First-principles data

compound  space group  case  theory  remark  ¹⁷O nuclear quadrupole coupling e²Qq/h [MHz]  Voronoi spin population of the atom [electrons]
alpha-quartz silica  -  As–N defect pair (As(Si)–N(O)), charge -1, spin 1/2, about C1 symmetry, nucleus: O with 1 Si at 1.60 Å and 1 As at 1.86 Å, 1.86 Å from the atom with the most spin  r²SCAN on HSE06 geometries  this charge is never the stable one  -5.12  0.202
hafnia  Pca2₁  C substitutional on O, charge -1, spin 1/2, on the O site with 4 Hf at a mean 2.18 Å, about C1 symmetry, nucleus: O with 4 Hf at 2.14 to 2.25 Å, 2.52 Å from the atom with the most spin  r²SCAN on HSE06 geometries  the electron may be partly the host's own  1.07  0.065